formula, system, functional, remark, segregation energy ΔE_seg from a bulk Mo substitutional site (negative if bound) [eV]
Zn at the Σ5 (001) twist grain boundary in bcc Mo, "substituting for Mo 0.4 Å from the boundary plane, one solute atom per 0.99 nm²", r²SCAN, this method missed its lab check, -0.56